Calculated properties

compound  space group  case  theory  calculated band gap [eV]  experiment
NbCoNiSi2  F222, #22  -  HSE06  0.00  -
CuAu-ordered copper aluminum diselenide  -  -  rVV10  0.76  CuAlSe2 (chalcopyrite, I-42d): band gap = 2.71 eV
Ta8NiSi3  P422  -  PBEsol+DMFT  0.00  -
Cd3Pd  I4/mmm, #139  -  PBEsol+SOC  0.00  -
AlBP2  Pmn21  +0.75% uniaxial strain along [100]  HSE06  1.39  -
HfZrSnS6  Cm, #8  +1% biaxial strain in the (001) plane  r²SCAN+D3(BJ)  0.92  -
MgHfPd2  Fm-3m, #225  +3% biaxial strain in the (111) plane  HSE12+SOC  0.00  -
Cs2Ag2ZrS4  C222  -  LDA  1.85  -
ScIn3Se4Te2  Cm  -  HSEsol+SOC  0.21  -
Hf2TiV3In2C2  Fmmm, #69  -  PBEsol  0.00  -
Ti3NbRu  R3m  -  LDA  0.00  -
MgScAu2  P4/mmm, #123  -  HSE12  0.00  -
hexagonal WC  P-6m2  +4.5% shear strain between [0001] and [11-20]  HSE06  0.00  unstrained WC (P-6m2): band gap = 0 eV (a metal, no gap)
AlBAs2  P-4m2, #115  -  RS-DDH  1.18  -
NaVOCl4  C2  -  BEEF-vdW  1.31  -
sodium thioarsenate (Na3AsS4)  Pmn2_1, #31  -  DSH  4.93  -
GeSb4Se7  P-3m1, #164  +4.5% shear strain between [1-100] and [0001]  r²SCAN+rVV10  0.20  -
Ti3Zn  P63/mmc  -  r²SCAN  0.00  -
Ni2Au  I4/mmm, #139  -  PBEsol  0.00  -
Ta2Cu  P21/m  -  HISS  0.00  -
Rb2Na4Ag2SO3  Pm, #6  -  PBE0+SOC  3.44  -
PbCd4Te5  Imm2  -  DD-r²SCANH  2.03  -
Ca3Ga2O6  I4/mmm  at 6 GPa  GW (G0W0@PBEsol)  3.57  -
nickel metasilicate (NiSiO3)  R-3, #148  -  PBEsol+U  3.77  -